Computed values

adsorbed SiF on the (100) surface of rhodium, 1.16 nm² cell by rev-vdW-DF2 => mean formation energy per adsorbate (0.9 per nm², against HF(g), SiH4(g) and H2(g)) -3.83 eV, mean formation energy per adsorbate (5.2 per nm², against HF(g), SiH4(g) and H2(g)) -3.92 eV, mean formation energy per adsorbate (7.7 per nm², against HF(g), SiH4(g) and H2(g)) -3.86 eV, mean formation energy per adsorbate (10.3 per nm², against HF(g), SiH4(g) and H2(g)) -3.61 eV, mean formation energy per adsorbate (11.2 per nm², against HF(g), SiH4(g) and H2(g)) -3.47 eV, mean formation energy per adsorbate (12.0 per nm², against HF(g), SiH4(g) and H2(g)) -3.32 eV
an adlayer of atomic F on Al-terminated D023-ZrAl3(110), 1.47 nm² cell by RPBE//rev-vdW-DF2 (remark: not checked against measurements; the surface itself rearranges; may be far too high, as forms that rebuild the surface were set aside) => mean formation energy per adsorbate (14.3 per nm², against F2(g)) -4.14 eV, mean formation energy per adsorbate (16.3 per nm², against F2(g)) -4.09 eV
layer of atomically adsorbed O on θ-CuAl<sub>2</sub>(101) terminated by both Al and Cu, 1.41 nm² cell by rev-vdW-DF2 (remark: not checked against measurements; the surface itself rearranges; lies above a mixture of thinner and denser layers in rev-vdW-DF2) => mean formation energy per adsorbate (6.4 per nm², against O2(g)) -4.07 eV, mean formation energy per adsorbate (8.5 per nm², against O2(g)) -4.23 eV, mean formation energy per adsorbate (10.7 per nm², against O2(g)) -4.25 eV
adlayer of C<sub>2</sub>H<sub>5</sub> on the Al-terminated (10-11) surface of Ni<sub>2</sub>Al<sub>3</sub>, 1.21 nm² cell by r²SCAN+rVV10//rev-vdW-DF2 (remark: not checked against measurements; a forced packing, past saturation) => mean formation energy per adsorbate (9.1 per nm², against CH4(g) and H2(g)) 1.52 eV, mean formation energy per adsorbate (9.9 per nm², against CH4(g) and H2(g)) 1.76 eV
(110) facet of RuAl, Al/Ru-terminated, with adsorbed CN, 1.01 nm² cell by rev-vdW-DF2 (remark: not checked against measurements) => mean formation energy per adsorbate (1.0 per nm², against CH4(g), NH3(g) and H2(g)) 1.73 eV, mean formation energy per adsorbate (3.0 per nm², against CH4(g), NH3(g) and H2(g)) 1.78 eV, mean formation energy per adsorbate (3.9 per nm², against CH4(g), NH3(g) and H2(g)) 1.77 eV, mean formation energy per adsorbate (5.9 per nm², against CH4(g), NH3(g) and H2(g)) 1.87 eV, mean formation energy per adsorbate (7.9 per nm², against CH4(g), NH3(g) and H2(g)) 1.93 eV, mean formation energy per adsorbate (9.9 per nm², against CH4(g), NH3(g) and H2(g)) 2.36 eV
Al/Cu-terminated η2-CuAl(001) slab (axes b < c < a) with adsorbed CH<sub>3</sub>C, 1.23 nm² cell by RPBE//rev-vdW-DF2 (remark: not checked against measurements; the surface itself rearranges; at best metastable in rev-vdW-DF2) => mean formation energy per adsorbate (9.7 per nm², against CH4(g) and H2(g)) 3.74 eV
adlayer of CN on the Al-terminated (100) surface of NiAl, 1.0 nm² cell by r²SCAN+rVV10//rev-vdW-DF2 (remark: not checked against measurements; the surface itself rearranges; at best metastable in rev-vdW-DF2) => mean formation energy per adsorbate (10.0 per nm², against CH4(g), NH3(g) and H2(g)) 2.61 eV, mean formation energy per adsorbate (12.1 per nm², against CH4(g), NH3(g) and H2(g)) 2.96 eV
an adlayer of atomic O on Ir(100), 1.19 nm² cell by rev-vdW-DF2 => mean formation energy per adsorbate (0.8 per nm², against O2(g)) -2.12 eV, mean formation energy per adsorbate (2.5 per nm², against O2(g)) -2.15 eV, mean formation energy per adsorbate (5.0 per nm², against O2(g)) -2.16 eV, mean formation energy per adsorbate (7.6 per nm², against O2(g)) -2.07 eV, mean formation energy per adsorbate (10.1 per nm², against O2(g)) -1.88 eV, mean formation energy per adsorbate (13.4 per nm², against O2(g)) -1.74 eV
adlayer of Cp on Mo/Si-terminated tetragonal MoSi2(110), 1.61 nm² cell by r²SCAN+rVV10//rev-vdW-DF2 (remark: not checked against measurements) => mean formation energy per adsorbate (0.6 per nm², against CH4(g) and H2(g)) 5.64 eV, mean formation energy per adsorbate (1.2 per nm², against CH4(g) and H2(g)) 5.66 eV, mean formation energy per adsorbate (1.9 per nm², against CH4(g) and H2(g)) 5.75 eV, mean formation energy per adsorbate (2.5 per nm², against CH4(g) and H2(g)) 5.79 eV, mean formation energy per adsorbate (3.1 per nm², against CH4(g) and H2(g)) 5.93 eV, mean formation energy per adsorbate (3.7 per nm², against CH4(g) and H2(g)) 6.13 eV